DFT results

According to DFT (r2SCAN), the (021) surface of Dy3Fe2Si3 (Cmcm) (ending in Dy over Si, Si and DyFe) has a work function of 3.23 eV.
According to hybrid DFT (HSE06), Ga on Zn's site in spinel ZnGa2O4 (Fd-3m) has a transition level above valence band (+1/0) of 4.37 eV and a transition level below conduction band (+1/0) of 0.03 eV.
According to r2SCAN+rVV10 with HSE06 band edges, Ag on Cd's site in AgCd2InS4 (I-42m) (in the growth that favours it most) has a formation energy with Fermi level at valence band top (charge -1) of 1.39 eV.
According to r2SCAN+U, the (021) surface of Cs2CoO3 (Cmce) (ending in Cs over O (out of CoO), Cs, O, Co (out of CoO), O and 2 O, from the bulk band edges) has an ionization energy of 3.45 eV.
At the DFT (r2SCAN) level, a (011)-oriented surface of orthorhombic B2La3N4 (Immm) (outermost layer a half layer of La, subsurface N) shows a tensile surface stress averaged over directions of 0.8 N/m.
According to DFT (r2SCAN), a random alloy of Ba0.631Sr0.369O (Fm-3m) has a mixing energy of 23.0 meV/atom, an interaction parameter of 0.197 eV per shared site, a density of 5.67 g/cm³ and a volume above Vegard's law of 0.4 %.
At the hybrid DFT (HSE06) level, a substitutional boron impurity at the oxygen site in cubic yttrium sesquioxide (Ia-3) (remark: further charges may be stable) shows a transition level above valence band (+3/+2) of 3.56 eV, a transition level below conduction band (+3/+2) of 2.10 eV, a transition level above valence band (+2/0) of 4.25 eV, a transition level below conduction band (+2/0) of 1.41 eV, a transition level above valence band (0/-1) of 4.41 eV and a transition level below conduction band (0/-1) of 1.25 eV.
According to r2SCAN+rVV10, a (10-2)-oriented surface of monoclinic MnS4Sb2 (outermost layer S, subsurface S, S and Sb) has an empty surface states below conduction bottom of 0.56 eV and a tensile surface stress averaged over directions of 0.6 N/m.
According to r2SCAN+rVV10, the (100) surface of HgCdTe2 (Pmn21) (ending in HgCdTe2 over HgCdTe2, from the bulk band edges) has an ionization energy of 5.17 eV.
According to DFT (r2SCAN), the (011) surface of CsKMo3O10 (P-1) (ending in O over O and CsO, from the bulk band edges) has an ionization energy of 7.25 eV.
At the r2SCAN+rVV10 level, the (11-2) surface of MnPS3 (C2/m) (ending in S (out of PS) over S, Mn, P (out of PS) and S, from the bulk band edges) shows an electron affinity of 3.99 eV.
According to DFT (r2SCAN), the (110) surface of LiO3 (Imm2) (ending in O over LiO, from the bulk band edges) has an ionization energy of 6.38 eV.
At the r2SCAN+rVV10 level, Ba as a dilute alloying solute in orthorhombic BiPdSr (Pnma) (remark: it replaces Sr; with a chemical potential of -1.81 eV for the replaced atom) shows a heat of solution from its element of -1.67 eV.
At the DFT (r2SCAN) level, a (001)-oriented surface of tetragonal Ag2LaSi2 (I4/mmm) (outermost layer Si, subsurface La) shows a work function of 4.74 eV.
At the r2SCAN with HSE06 band edges level, a cadmium substitutional in elemental silicon (Si) (remark: further charges may be stable) shows a transition level above valence band (-1/-2) of 1.14 eV and a transition level below conduction band (-1/-2) of 0.01 eV. In experiments on Si (Fd-3m), the defect level above the valence band is 0.55 eV (for Cd, double acceptor, singly charged level) and the defect level below the conduction band is 0.45 eV (for Cd, double acceptor, substitutional).
According to DFT (r2SCAN), a (0001)-oriented surface of rhombohedral O2ScSn (R-3m) (outermost layer a half layer of Sn, subsurface O) has a tensile surface stress averaged over directions of 0.3 N/m.